Computed values

compound & space group & system & functional & result & experimental value \\
\hline
rhombohedral HfTiC & R3m & - & MACE-MPA-0 (machine-learned potential) & stiffness matrix element C44 37.14 GPa; Voigt-Reuss-Hill Poisson ratio ν_VRH 0.309; v_L (polycrystal) 5.031 km s⁻¹; polycrystalline shear wave velocity 2.647 km s⁻¹; elastic-constant Debye temperature T_D 359.5 K & - \\
hexagonal ordered ScIn0.5Ga0.5O3 & P-6m2 & - & MACE-MPA-0 (machine-learned potential) & stiffness matrix element C44 79.81 GPa; Voigt-Reuss-Hill Poisson ratio ν_VRH 0.329; v_L (polycrystal) 7.048 km s⁻¹; polycrystalline shear wave velocity 3.561 km s⁻¹; elastic-constant Debye temperature T_D 513.4 K & - \\
hexagonal TiSiC2 & P63mc & - & SevenNet-l3i5 (machine-learned potential) & stiffness matrix element C44 41.27 GPa; Voigt-Reuss-Hill Poisson ratio ν_VRH 0.348; v_L (polycrystal) 8.298 km s⁻¹; polycrystalline shear wave velocity 4.011 km s⁻¹; elastic-constant Debye temperature T_D 588.1 K & - \\
1T-SnSe2 & P-3m1 & - & rVV10 & stiffness matrix element C44 8.87 GPa & - \\
hexagonal Cd2ZnO3 & P-6m2 & - & SevenNet-0 (machine-learned potential) & stiffness matrix element C44 38.99 GPa; Voigt-Reuss-Hill Poisson ratio ν_VRH 0.398; v_L (polycrystal) 4.794 km s⁻¹; polycrystalline shear wave velocity 1.973 km s⁻¹; elastic-constant Debye temperature T_D 270.9 K & - \\
rhombohedral Li2SbBiO6 & R3 & - & PET-OMAD-S+D3(BJ) (machine-learned potential) & stiffness matrix element C44 14.09 GPa; Voigt-Reuss-Hill Poisson ratio ν_VRH 0.325; v_L (polycrystal) 4.340 km s⁻¹; polycrystalline shear wave velocity 2.211 km s⁻¹; elastic-constant Debye temperature T_D 327.4 K & - \\
trigonal ordered Si0.5Ge0.5 & P-3m1 & using the SiSn cell parameters & GFN1-xTB (tight binding) & stiffness matrix element C44 24.32 GPa; Voigt-Reuss-Hill Poisson ratio ν_VRH 0.233; v_L (polycrystal) 5.097 km s⁻¹; polycrystalline shear wave velocity 3.008 km s⁻¹; elastic-constant Debye temperature T_D 333.5 K & - \\
ZnGa6SiN8 & P-42m & - & PET-OMat-S (machine-learned potential) & stiffness matrix element C44 143.7 GPa & - \\
rhombohedral ordered Hg0.8Zn0.2S & R3m & - & Stillinger-Weber (force field) & stiffness matrix element C44 23.12 GPa; Voigt-Reuss-Hill Poisson ratio ν_VRH 0.347; v_L (polycrystal) 3.959 km s⁻¹; polycrystalline shear wave velocity 1.918 km s⁻¹; elastic-constant Debye temperature T_D 222.6 K & - \\
tetragonal Ga2AlAs3 & I-4m2 & - & PET-MAD-S 1.6 (machine-learned potential) & stiffness matrix element C44 51.83 GPa; Voigt-Reuss-Hill Poisson ratio ν_VRH 0.245; H_V (empirical estimate) 6.054 GPa; v_L (polycrystal) 5.009 km s⁻¹; polycrystalline shear wave velocity 2.910 km s⁻¹; elastic-constant Debye temperature T_D 338.7 K & - \\
tetragonal Cs2RbI3 & I4/mmm & - & SevenNet-l3i5 (machine-learned potential) & stiffness matrix element C44 0.82 GPa & - \\
trigonal InGa2NAs2 & P3m1 & - & PET-OMAD-S (machine-learned potential) & stiffness matrix element C44 28.23 GPa; Voigt-Reuss-Hill Poisson ratio ν_VRH 0.359; H_V (empirical estimate) 3.382 GPa; v_L (polycrystal) 4.229 km s⁻¹; polycrystalline shear wave velocity 1.984 km s⁻¹; elastic-constant Debye temperature T_D 243.6 K & - \\
YScAlN3 & P3m1 & - & SevenNet-0+D3(BJ) (machine-learned potential) & stiffness matrix element C44 114.6 GPa; Voigt-Reuss-Hill Poisson ratio ν_VRH 0.310; v_L (polycrystal) 8.368 km s⁻¹; polycrystalline shear wave velocity 4.394 km s⁻¹; elastic-constant Debye temperature T_D 651.3 K & - \\
tetragonal CaIn2Sn & P4/mmm & - & PET-OMAD-S (machine-learned potential) & stiffness matrix element C44 24.19 GPa; Voigt-Reuss-Hill Poisson ratio ν_VRH 0.288; v_L (polycrystal) 3.399 km s⁻¹; polycrystalline shear wave velocity 1.853 km s⁻¹; elastic-constant Debye temperature T_D 210.2 K & - \\
trigonal ordered W0.5Mo0.5N & P3m1 & - & PET-OMat-S (machine-learned potential) & stiffness matrix element C44 208.7 GPa; Voigt-Reuss-Hill Poisson ratio ν_VRH 0.265; v_L (polycrystal) 7.157 km s⁻¹; polycrystalline shear wave velocity 4.048 km s⁻¹; elastic-constant Debye temperature T_D 618.2 K & - \\
cubic Li3Au & Fm-3m & - & vdW-DF2 & stiffness matrix element C44 26.94 GPa; Voigt-Reuss-Hill Poisson ratio ν_VRH 0.343 & - \\
Ba3Y2O5F2 & I4/mmm & - & SevenNet-0 (machine-learned potential) & stiffness matrix element C44 28.71 GPa; Voigt-Reuss-Hill Poisson ratio ν_VRH 0.309; v_L (polycrystal) 5.082 km s⁻¹; polycrystalline shear wave velocity 2.670 km s⁻¹; elastic-constant Debye temperature T_D 334.4 K & - \\
tetragonal ordered Mg0.5Cd0.5Se & I-42d & - & SevenNet-l3i5+D3(BJ) (machine-learned potential) & stiffness matrix element C44 21.04 GPa & - \\
WZ aluminum arsenide & - & - & GFN1-xTB (tight binding) & stiffness matrix element C44 22.06 GPa; Voigt-Reuss-Hill Poisson ratio ν_VRH 0.321; H_V (empirical estimate) 4.142 GPa; v_L (polycrystal) 5.159 km s⁻¹; polycrystalline shear wave velocity 2.652 km s⁻¹; elastic-constant Debye temperature T_D 317.0 K & AlAs (F-43m): longitudinal speed of sound 5.7 km/s (approximate, derived from GaAs/AlAs superlattice line frequencies with elastic model, along growth axis, Raman folded acoustic phonons); AlAs (cubic, F-43m): Debye temperature 417 K (300 K); AlAs (sphalerite, F-43m): microindentation hardness 500 kgf/mm² (50 g load); AlAs (zincblende, F-43m): Poisson's ratio 0.26 \\
tetragonal AuAgSb & P4/nmm & - & MACE-MPA-0 (machine-learned potential) & stiffness matrix element C44 11.09 GPa & - \\
TiBiFe2O6 & R3 & - & PET-OMat-S (machine-learned potential) & stiffness matrix element C44 23.51 GPa & - \\
hexagonal TiMoS4 & P-6m2 & - & PBE+D3(BJ) & stiffness matrix element C44 11.26 GPa; Voigt-Reuss-Hill Poisson ratio ν_VRH 0.264 & - \\
trigonal LaTiAl2O6 & P-3m1 & - & SevenNet-0 (machine-learned potential) & stiffness matrix element C44 110.1 GPa; Voigt-Reuss-Hill Poisson ratio ν_VRH 0.330; v_L (polycrystal) 7.037 km s⁻¹; polycrystalline shear wave velocity 3.548 km s⁻¹; elastic-constant Debye temperature T_D 523.9 K & - \\
hexagonal LaH2F & P6/mmm & - & SevenNet-0 (machine-learned potential) & stiffness matrix element C44 4.88 GPa & - \\
trigonal TaMoN & P3m1 & - & SevenNet-l3i5 (machine-learned potential) & stiffness matrix element C44 71.56 GPa; Voigt-Reuss-Hill Poisson ratio ν_VRH 0.380; v_L (polycrystal) 5.390 km s⁻¹; polycrystalline shear wave velocity 2.369 km s⁻¹; elastic-constant Debye temperature T_D 340.7 K & - \\
rhombohedral CSi5N8 & R-3m & - & MACE-MPA-0 (machine-learned potential) & stiffness matrix element C44 137.8 GPa; Voigt-Reuss-Hill Poisson ratio ν_VRH 0.262; H_V (empirical estimate) 25.14 GPa; v_L (polycrystal) 11.67 km s⁻¹; polycrystalline shear wave velocity 6.622 km s⁻¹; elastic-constant Debye temperature T_D 1084 K & - \\
rhombohedral ordered In0.5Ga0.5AlO3 & R3 & - & SevenNet-l3i5 (machine-learned potential) & stiffness matrix element C44 77.10 GPa; Voigt-Reuss-Hill Poisson ratio ν_VRH 0.296; v_L (polycrystal) 7.575 km s⁻¹; polycrystalline shear wave velocity 4.078 km s⁻¹; elastic-constant Debye temperature T_D 627.0 K & - \\
tetragonal Sr2PbTiO6 & P4mm & - & SevenNet-l3i5 (machine-learned potential) & stiffness matrix element C44 33.28 GPa; Voigt-Reuss-Hill Poisson ratio ν_VRH 0.282; v_L (polycrystal) 4.081 km s⁻¹; polycrystalline shear wave velocity 2.249 km s⁻¹; elastic-constant Debye temperature T_D 302.2 K & - \\
Al4Se3S & P3m1 & - & PET-MAD-S 1.6+D3(BJ) (machine-learned potential) & stiffness matrix element C44 7.87 GPa; Voigt-Reuss-Hill Poisson ratio ν_VRH 0.260 & - \\
stishovite (silicon dioxide) & P42/mnm & - & PET-OMAD-S (machine-learned potential) & stiffness matrix element C44 236.1 GPa; Voigt-Reuss-Hill Poisson ratio ν_VRH 0.209; v_L (polycrystal) 11.42 km s⁻¹; polycrystalline shear wave velocity 6.923 km s⁻¹; elastic-constant Debye temperature T_D 1145 K & C44 252 GPa (stishovite (rutile structure), 298 K), Poisson's ratio 0.217 (stishovite), longitudinal speed of sound 11.7 km/s (stishovite, 298 K, isotropic average from elastic moduli), transverse speed of sound 7.16 km/s (stishovite, 300 K), Debye temperature 1217 K (stishovite, 298 K, from elastic constants, from room-temperature elastic moduli) \\
rhombohedral BAlSb2 & R3m & - & PET-OMat-S (machine-learned potential) & stiffness matrix element C44 35.39 GPa; Voigt-Reuss-Hill Poisson ratio ν_VRH 0.252; H_V (empirical estimate) 5.539 GPa; v_L (polycrystal) 4.782 km s⁻¹; polycrystalline shear wave velocity 2.755 km s⁻¹; elastic-constant Debye temperature T_D 315.0 K & - \\
Ge3S2Se & P-3m1 & - & r2SCAN & stiffness matrix element C44 67.82 GPa; Voigt-Reuss-Hill Poisson ratio ν_VRH 0.207; v_L (polycrystal) 5.177 km s⁻¹; polycrystalline shear wave velocity 3.147 km s⁻¹; elastic-constant Debye temperature T_D 378.6 K & - \\